Simulation summary

Calculations on a freestanding 0.76 nm (100) film of Rh [No. 225] (4-atomic-layer slab, ordered Cl adsorption on the top side at a coverage of 6.9 × 10¹⁴ atoms/cm²) with PBEsol on rescaled r2SCAN geometries (remark: not checked against measurements) yield an E_ads per Cl atom (vs. ½ Cl₂, negative = exothermic, ZPE excluded) of -2.24 eV.

Calculations on the reaction N(surface) + 3/2 F2(g) → 3 F(surface) + 1/2 N2(g) on initially bare AlN(101̄0) after substitution of 1.1 N per nm², each by 3 F (in-plane supercell area: 0.93 nm2) with HSE06//r2SCAN+rVV10 (remark: not checked against measurements) yield a mean ΔE_rxn from zero up to this coverage of -14.26 eV.

With transition-state theory on r2SCAN+rVV10, we obtain for Mo(CO)6 adsorbed on a full inhibitor layer of benzaldehyde (bound by benzaldehyde → C7H5O* + ½ H2; 2.0 per nm²) on clean W(110) (lateral cell area 1.48 nm², under 10 Pa of gas) (remark: not checked against measurements; with estimated vibrations) a log₁₀ of the equilibrium fractional surface coverage of the undissociated molecule at 250 °C, reactions excluded of -8.6.

Calculations on gold at the gallium position (Au_Ga) in InGaZnO₄ (indium gallium zinc oxide) [No. 10] (ordered cations, spin moment of 1 μB in the +1 charge state and 0 μB in the 0 charge state) with DFT-r2SCAN yield a mass-weighted atomic displacement between the relaxed +1 and 0 charge states of 2.25 amu^½ Å and a maximum atomic displacement between charge states +1 and 0 of 0.18 Å.

Calculations on the etch step *TiCl2 + *Cl → TiCl3(g) (the Ti is an adatom, and takes Cl from the terrace) on Ti(0001) with 5.1 Cl/nm² on the terrace (in-plane supercell area: 1.19 nm2) with transition-state theory on rev-vdW-DF2//r2SCAN+rVV10 (remark: not checked against measurements; a higher saddle may lie on the way; its electronic state is in doubt; r2SCAN+rVV10's magnetism here may be an artefact; the products lie above the transition state) yield a log10 of the rate constant of the barrier-crossing step at 25 °C, with k in s⁻¹ of 8.1, a log10 of the rate constant of the barrier-crossing step at 250 °C, with k in s⁻¹ of 10.1 and a log10 of the rate constant of the barrier-crossing step at 600 °C, with k in s⁻¹ of 11.1.

With optB88-vdW//rev-vdW-DF2, we obtain for SiH(CH3)3 adsorbed on Mo(110) (remark: the same calculation in rev-vdW-DF2 missed its lab check; some starts fell apart, so it may be short-lived) an E_ads (negative if bound) of -0.48 eV and an E_f [CH₄(g)/SiH₄(g)/H₂(g) reference] of 0.19 eV.

With PBE0-D3(BJ), we obtain for gaseous AlMeF2 a molecular dipole of 2.30 D, an E_HOMO of -9.34 eV, a theoretical frontier orbital energy gap of 8.42 eV, an E_ZPE of 106.7 kJ mol⁻¹, a standard molar entropy at 298 K of 307 J/(mol K) and a harmonic wavenumber of the strongest infrared band of 913 cm-1.

Calculations on an O atom (bonded to 2 In and 1 Ga; to 2 In and 2 Ga without the defect; 3.63 Å from the defect) at interstitial H (charge +1; as a hydroxyl; nearest metals Ga at 2.5 Å, Ga at 2.7 Å, In at 2.7 Å, In at 2.7 Å and Ga at 2.8 Å) in In-Ga-O in the amorphous phase (In:Ga at. ratio 1:1) with HSE06 on r2SCAN geometries (remark: such values missed their lab check; a learned potential made the glass) yield a nuclear quadrupole coupling constant C_Q of ¹⁷O of -3.39 MHz.

With rev-vdW-DF2, we obtain for subsurface interstitial C under the Ru(0001) surface (1.7 C atoms/nm², most stable site up to 2.15 Å deep) a perpendicular height of carbon measured from the outermost atoms of the clean surface of -0.70 Å, a d_min(C–Ru) of 1.96 Å and a partial charge on C from Bader analysis of -0.76 e.

With HISS + transition-state theory with r2SCAN prefactors, we obtain for an O vacancy holding two H in amorphous Ga-Zn oxide (Ga:Zn = 2:1) (mean over sites) (remark: a learned potential made the glass; not checked against measurements) a log10 hop frequency per second over the lowest barrier taking two H bonded to metals to H₂, charge 0, 100 °C of -7.5, a log10 hop frequency per second over the lowest barrier taking two H bonded to metals to H₂, charge 0, 250 °C of -1.6 and a log10 hop frequency per second over the lowest barrier taking two H bonded to metals to H₂, charge 0, 400 °C of 1.7.

Calculations on the reaction I2* → 2 I* on Al/Rh-terminated RhAl(110) with r2SCAN+rVV10//rev-vdW-DF2 (remark: the same calculation in rev-vdW-DF2 missed its lab check; no saddle, as the path falls straight to the products; a reactant or product has no intact minimum) yield an E_max(proposed path) − E(gas-phase reactant) of -3.40 eV.

With r2SCAN+rVV10, we obtain for a freestanding HfO₂ membrane with (001) faces and 6 cation layers, derived from the polar oIII polymorph (Pca2_1) (polar c axis, 1 O replaced by NH per 26 Å² cell on each surface, faces labeled by the as-cut polarization) (remark: not checked against measurements; the film left that phase as it relaxed, and what it became depends on the search) a surface excess stress per side of the slab, parallel to the 5.01 Å cell axis (negative if compressive) of -0.42 N/m, an excess stress per surface transverse to the 5.01 Å cell edge (positive values tensile) of 6.08 N/m and an absolute in-plane excess shear stress per surface parallel to the 5.01 Å cell edge of 5.34 N/m.